First-principles data

Calculations on Ti4C3Sb (space group P63/mmc) with MVS yield a density of states N(E) averaged over approximately E$_F$ ± 0.4 eV of 0.396 states/eV per atom.

With r2SCAN+rVV10, we obtain for a neutral In self-interstitial in AlIn$_7$Sb$_8$ (space group Amm2) (32-atom cell, from the pure elements) (remark: doubtful) a defect formation energy of 1.95 eV.

Calculations on substitutional Al on the Sn site in SnNb$_4$C$_2$P (space group P$\bar{6}$m2) (1 in 4) with DFT-HSE06 (remark: doubtful: it includes the strain energy of another functional's geometry) yield a substitution energy E$_{sub}$ of -0.36 eV.

Calculations on the neutral Pd vacancy (site 2 of 5) in Pd$_{14}$MnNb (space group P4/mmm) (32-atom cell) with DFT-r2SCAN yield a mean outward displacement of first-shell atoms from the defect site of -0.018 Å and a largest displacement magnitude among host-lattice atoms of 0.031 Å.

Calculations on substitutional Sb on the Ge site (site 3 of 4) in SnGe$_2$Si$_4$ (space group P1) (1 in 8) with DFT (LDA) yield a density of states N(E) averaged over approximately E$_F$ ± 0.4 eV of 0.190 states/eV per atom.

Calculations on Bi$_2$SbAs$_5$Te$_6$ (space group Pm) with DFT-HSE06 yield a cell volume per atom of 29.3 Å3/atom.

Calculations on substitutional Ir on the Si site in magnesium metasilicate ilmenite (1 in 14) with DFT (LDA) yield a net spin magnetisation per cell of 0.999 Bohr magnetons and a largest on-site spin moment of 0.620 Bohr magnetons.

Calculations on AlScGe (space group Cmcm) with DFT (LDA) yield a density of states N(E) averaged over approximately E$_F$ ± 0.2 eV of 0.316 states/eV per atom.

Calculations on substitutional Re on the Mo site (next to 8 Mo and 4 Ni) in NiPtMo$_6$ (space group P4/mmm) (1 in 24) with DFT-HSE06 yield a substitution energy E$_{sub}$ of -0.64 eV.

Calculations on AgV$_4$S$_8$ (001) (space group I$\bar{4}$m2) (4.8 Å film) with DFT-r2SCAN yield an electron work function of 5.59 eV.

With DFT-r2SCAN, we obtain for the neutral Ge vacancy (site 4 of 4) in Ir$_4$Ba$_3$Ge$_{16}$ (space group Fmmm) (46-atom cell) a mean outward displacement of first-shell atoms from the defect site of 0.035 Å and a largest displacement magnitude among host-lattice atoms of 0.119 Å.

Calculations on substitutional Sr on the Nb site in IrNb$_3$ (space group Pm$\bar{3}$n) (1 in 24) with SevenNet-0 (machine-learned potential) yield a substitution energy E$_{sub}$ of 3.50 eV.

Calculations on GaAlCu$_4$Ni$_6$ (space group C2/m) with DFT-r2SCAN yield a computed E$_{gap}$ of 0.00 eV.

With optPBE-vdW, we obtain for the (11-20) surface of Hf2ZrTiN4 (space group R-3m) (6.3 Å film) (remark: doubtful) a density of states N(E) averaged over approximately E$_F$ ± 0.2 eV of 0.560 states/eV per atom.

With r2SCAN+rVV10, we obtain for Co substituting for Cu in Cu6GaO8 (space group I4/mmm) (1 in 12) a largest on-site spin moment of 1.289 Bohr magnetons.

Calculations on substitutional In on the Ca site in AuScCaSe$_3$ (space group P2$_1$/m) (1 in 4) with DFT-r2SCAN yield a substitution energy E$_{sub}$ of 3.64 eV.

With BEEF-vdW, we obtain for a neutral Al-on-Co antisite in Al$_2$Co (space group P4/mmm) (24-atom cell) a density of states N(E) averaged over approximately E$_F$ ± 0.4 eV of 0.508 states/eV per atom.

Calculations on the neutral N vacancy (site 7 of 8) in AlGa$_2$In$_5$N$_8$ (space group P3m1) (48-atom cell, from the pure elements) with DFT-HSE06 (remark: doubtful: it includes the strain energy of another functional's geometry) yield a defect formation energy of 1.90 eV.

With DFT-HSE06, we obtain for MnCaOS (100) (space group Cmc2$_1$) (5.6 Å film) (remark: not the ground state) a surface energy γ of 0.85 J m-2.

With DFT-PBEsol, we obtain for Mn substituting for Hf in HfTi3C2 (space group P-3m1) (16.7% Mn) a density of states N(E) averaged over approximately E$_F$ ± 0.4 eV of 0.840 states/eV per atom, a spin polarization near the Fermi level of -0.69 %, a net spin magnetisation per cell of 2.402 Bohr magnetons and a largest on-site spin moment of 1.610 Bohr magnetons.

Calculations on Zn$_2$Cd$_3$SeTe$_4$ (space group R3m) with SCAN+rVV10 (remark: doubtful: it includes the strain energy of another functional's geometry) yield a heat of formation of -0.46 eV per atom.

With PET-OMAD-S (machine-learned potential), we obtain for ZnAuTi$_4$C$_2$ (space group P$\bar{6}$m2) a cell volume per atom of 13.4 Å3/atom.

Calculations on the (101) surface of α-TeO2 (space group P41212) (8.1 Å film) with DFT-PBEsol yield a VBM depth below vacuum of 6.06 eV.

With DFT-r2SCAN, we obtain for Sn3Si8C3 (space group Cm) a density of states N(E) averaged over approximately E$_F$ ± 0.4 eV of 0.159 states/eV per atom.

With DFT-r2SCAN, we obtain for BaTiV2O8 (space group P-3m1) a m$_e$* of 1.09 m_0.

With DFT (LDA), we obtain for neutral interstitial He in Ga$_2$Te$_2$BrI (space group Cm) (36-atom cell, from the pure elements) (remark: doubtful: it includes the strain energy of another functional's geometry) a defect formation energy of 0.11 eV.

With DFT-HSE06, we obtain for substitutional S on the O site (site 1 of 3) in IrYO$_5$ (space group C2/c) (1 in 20) (remark: doubtful: it includes the strain energy of another functional's geometry) a substitution energy E$_{sub}$ of 2.88 eV.

With PET-OMat-S (machine-learned potential), we obtain for RuHf$_6$S (space group P$\bar{1}$) a G$_H$ of 49.16 GPa, a modulus of elasticity (Hill average) of 130.2 GPa, a maximum zone-centre phonon frequency ω$_{max}$ of the modelled cell of 446.1 cm⁻¹, a Poisson's ratio (Hill) of 0.324, a longitudinal sound speed in the polycrystalline material of 3.932 km s⁻¹ and a v$_t$ (polycrystal) of 2.006 km s⁻¹.

Calculations on the (11-20) surface of KPbP (space group P63mc) (4.1 Å film) with HISS yield a computed E$_{gap}$ of 1.64 eV.

Calculations on Ag2Rh2Pt5 (space group Imm2) with DFT (LDA) yield a cell volume per atom of 14.7 Å3/atom.

With DFT-r2SCAN, we obtain for IrIn2BiO8 (space group Cmmm) (remark: not the ground state) a largest on-site spin moment of 0.944 Bohr magnetons.

Calculations on the neutral W vacancy in Ni$_4$PdW (space group F$\bar{4}$3m) (24-atom cell, from the pure elements) with DFT-r2SCAN yield a defect formation energy of 2.83 eV.